Computed values

Task: estimate the RPBE//rev-vdW-DF2 result for the reaction CH3OH* → CH3* + OH* on Ir(111) precovered with 1.9 hfac per nm² (1.61 nm² cell, hfac: hexafluoroacetylacetonate) (remark: the clean surface's cell may differ in width).
Answer: TS energy shift, covered minus clean surface, gas-referenced 0.35 eV

Q: What does optB88-vdW//rev-vdW-DF2 give for the reaction Rh(acac)(cod)* → Rh(CH3C(O)CHC(CH2)O)(cod)* + H* on Rh(211) precovered with 1.1 acac per nm² (1.78 nm² cell, acac: acetylacetonate, cod: 1,5-cyclooctadiene) (remark: the same calculation in rev-vdW-DF2 missed its lab check on clean surfaces' barriers; the clean surface was searched harder than the layer)?
A: The TS energy shift, covered minus clean surface, gas-referenced is -0.11 eV.

Q: What does rev-vdW-DF2 give for the reaction HCOOH* → COOH* + H* on Ru(0001) precovered with 1.9 (MeCp) per nm² (1.59 nm² cell) (remark: this method missed its lab check on clean surfaces' barriers; the clean surface's cell may differ in width)?
A: The TS energy shift, covered minus clean surface, gas-referenced is 0.03 eV.

Q: What does r2SCAN+rVV10//rev-vdW-DF2 give for HCOOH* dissociation into CHOH* + O* on the Mo(110) surface at an acac coverage of 2.3 nm⁻² (1.75 nm² cell, acac: acetylacetonate) (remark: the same calculation in rev-vdW-DF2 missed its lab check on clean surfaces' barriers; the layer has a lower arrangement that the search missed; the clean surface's cell may differ in width)?
A: The TS energy shift, covered minus clean surface, gas-referenced is 0.34 eV.